hexagonal As1 Au1 Ba1 [P6₃/mmc]
functional: PET-OMAD-S (machine-learned potential)
C44: 27.04 GPa
Voigt-Reuss-Hill Poisson ratio ν_VRH: 0.268
v_L (polycrystal): 3.400 km s⁻¹
v_t (polycrystal): 1.913 km s⁻¹
elastic-constant Debye temperature T_D: 212.1 K

CdZn3O4 [P-43m], on the lattice of MgZn3O4
functional: MS2
hole eff. mass (directional harmonic avg.): 0.222 mₑ

cubic Ag3 Pd1 [Pm3̄m]
functional: LDA
average volume per atom: 15.6 Å3/atom

α-magnesium dihydride, under uniaxial strain of +0.5% in the [110] direction
functional: PBEsol
a-axis lattice constant: 4.484 Å
unit-cell parameter c: 3.003 Å
density ρ: 1.448 g/cm3
mean nearest-neighbour distance: 1.930 Å
shortest Mg–neighbor distance in the first coordination shell: 1.926 Å
longest Mg bond length in the first coordination shell: 1.950 Å
experiment: unstrained MgH2 (β, rutile type, P42/mnm): a = 4.52, c = 3.025 Å, density 1.42 g/cm³ (calculated from unit cell)